formula, space group, system, theory, remark, result
clean (0001) face of Al2O3 in the alpha phase, -, "Si atom (in Cl3Si; bonded to 3 Cl) of the adsorbed product of the step SiCl3* → SiCl2* + Cl* (earlier: Si2Cl6 dissociates at its bond to SiCl3; SiCl3 = trichlorosilyl), adsorption density 0.73 nm⁻²", r²SCAN ΔSCF on r²SCAN+rVV10 geometries, "its lab check passed, but had no case like this; the product may have lower forms", binding energy E_b of the silicon 2p3/2 level with respect to the vacuum level of the surface without adsorbates (calibrated to one measured line) 107.14 eV
amorphous Al2O3 capped with amorphous HfO2, -, O atom (bonded to 4 Hf at 2.11 to 2.59 Å; 4.5 Å from the defect's centre; 3.4 Å into the amorphous HfO2 from the other interface) at an O vacancy (charge +1; spin moment 1 μB; 4.1 Å into the amorphous HfO2 from the interface) in a stack, PBEsol ΔSCF on HSE06 geometries, atoms' shifts narrowly missed their lab check; one small model of the interface; includes a wider rearrangement of the stack, "O 1s core-level shift in the initial-state approximation, with respect to the same atom in the absence of the defect 0.27 eV; core-hole screening contribution to the O 1s shift with respect to the same atom in the absence of the defect -0.08 eV"
SiTi, "Pnma, #62", "cleavage fracture on (100) planes, FeB-type (b shortest, a longest axis)", DFT-r2SCAN, this method missed its lab check; r2SCAN probably overstates the clean faces' magnetism; leaves out plastic flow and lattice trapping, minimum Griffith mode-I fracture toughness over crack-front directions 1.06 MPa m^0.5; Griffith K_Ic for the toughest crack-front direction 1.09 MPa m^0.5
α-quartz O2Si, "P3221, #154", "magnesium-copper pair (Mg_Si–Cu_i), charge +2, spin 3/2, about C1 symmetry, nucleus: Mg with 4 O at 1.91 to 1.95 Å, part of the defect, 1.95 Å from the atom with the most spin", PBEsol on HSE06 geometries, -, net unpaired spin inside the atomic Voronoi polyhedron -0.002 electrons
CaCd2Cu9, "P4/mbm, #127", crystal structure from r2SCAN, r²SCAN + Boltzmann transport with a constant mean free path, not checked against measurements, "three-axis average of the transverse orbital MR at a field-mean free path product of 100 T nm 9.1 %; three-axis average of the transverse orbital MR at a field-mean free path product of 1000 T nm 120 %; orbital Δρ/ρ (B ∥ I, three-axis average, Bℓ = 100 T nm) 5.0 %; orbital Δρ/ρ (B ∥ I, three-axis average, Bℓ = 1000 T nm) 48 %"
"initially bare Cu(111), after adding 9.1 Cl per nm²", -, "one impact of a neutral 15 eV Ar atom, incident along the normal, aimed at a point 0.1 Å from the highest atom, which is Cl, on a line that passes 0.11 Å from Cl 1.6 Å above the top and 1.10 Å from Cu 0.4 Å below the top, slab at 0 K, at the moment of the greatest force on the projectile", r²SCAN+rVV10 on r²SCAN geometries, "not checked against measurements; one trajectory, not a mean", system potential energy measured from that of the unperturbed target and the free projectile 7.81 eV
2H-AlN, -, "carbon-lithium pair (C_N–Li_Al), charge -2, spin 1/2, about C3v symmetry, nucleus: N with 3 Al at 1.82 to 1.83 Å and 1 Li at 1.99 Å, 3.33 Å from the atom with the most spin, mean of 3 alike", DFT-HSE06, -, p contribution to the site's PAW-sphere spin magnetisation 0.012 electrons
cyclo[C(CH2O)CHCHCHCH](ads) on Rh(100), -, -, RPBE//rev-vdW-DF2, the same calculation in rev-vdW-DF2 missed its lab check, "reaction energy to form it from the gases H2O, CH4 and H2 7.09 eV"